First-principles data

crystal, space group, case, lab value, functional, remark, net spin moment [μ_B/atom]
cubic perovskite CaVO3, -, -, -, DFT (r2SCAN), -, 0.19
Fe2Co2PtNi, P4mm, -, -, SCAN, -, 1.77
Li2MnO2, P-3m1, -, -, mBJ, -, 1.00
HfZrCrN3, P3m1, "+1.5% uniaxial strain along [1-100], other dimensions held", -, DFT (r2SCAN), -, 0.00
WV3Se2Te6, P3m1, -, -, revPBE, -, 0.24
Cu6FeGeS8, F-43m, -1.6% biaxial strain in the (001) plane, -, DFT-PBEsol, -, 0.15
Tl3CrF6, Fm-3m, -, -, DFT (r2SCAN), -, 0.30
Fe2Co3PdNi2, Pmm2, +2.4% shear strain between [001] and [010], -, DFT-PBE, -, 1.51
L10 NiFe, P4/mmm, at 1.5 GPa, "Fe0.5Ni0.5 (alloy, Fm-3m) at ambient pressure: saturation moment per atom 1.56 μB (single crystal, 300 K, disordered, volume magnetization)", DFT (r2SCAN), -, 1.71
V7BiO12, Cm, -, -, PBE+U, -, 0.70
FeB-type manganese monoboride, Pnma, +4.5% biaxial strain in the (001) plane, "unstrained MnB (FeB type, Pnma): saturation moment per atom 0.915 μB", LDA (VWN), -, 0.88
HfVS4, P21/m, -, -, hybrid DFT (HSE06), -, 0.17
Sr2TiRuO6, P4/mmm, -0.75% biaxial strain in the (001) plane, -, DFT-PBEsol, doubtful, 0.05
Ag2CoF5, C2/c, -, -, PBE+U, -, 0.00
lead manganite (PbMnO3), P63/mmc, -, -, hybrid DFT (HSE06), -, 0.60
Zr2MnP2, P63/mmc, -, -, DFT-PBE, -, 0.19
rock-salt chromium(III) nitride, -, -, -, DFT (LDA), not the ground state, 0.69
Mn2Fe3Ni5, P2/m, "+3% biaxial strain in the (001) plane, other dimensions held", -, DFT-PBE, -, 1.87
NiRh2Sn, Fm-3m, -, "saturation moment per atom 0.15 μB (L2_1 Heusler, 4.2 K, in 66 kOe field)", rSCAN, -, 0.31
Ca2TiMnO6, P4/mmm, at 12 GPa, -, DFT (r2SCAN), not the ground state, 0.30
MnFe3B4, Pm, "+2% biaxial strain in the (001) plane, other dimensions held", -, DFT (r2SCAN), -, 1.03
MnFeTe2, -, "isolated sheet, +2% uniaxial strain in its plane, at right angles to a shortest lattice vector", -, DFT-PBE, -, 0.94
Fe2CoPd5, P4/mmm, -1.5% biaxial strain in the (100) plane, -, BLYP, -, 1.20
ScMn2SbO6, Fm-3m, -, -, DFT-PBEsol, not the ground state, 1.00
Fe3Ni3O8, Imm2, +1.6% uniaxial strain along [001], -, DFT-PBEsol, doubtful, 0.43
EuGaAl3, I-4m2, +2% biaxial strain in the (001) plane, -, LAK, -, 1.38
Cs2LaV2O7, P-1, -, -, PBE+U, -, 0.08
skutterudite iron triantimonide, -, -, -, DFT-PBEsol, -, 0.24
Ti3Ta2Co4Cu, P4mm, -, -, DFT-PBEsol, -, 0.24
CrFeO3, R-3, -, -, DFT (r2SCAN), -, 0.40
Pb2TiRuO6, I4/m, -0.8% uniaxial strain along [001], -, DFT-PBEsol, -, 0.20
VSSe, -, sheet, -, DFT (r2SCAN), doubtful, 0.35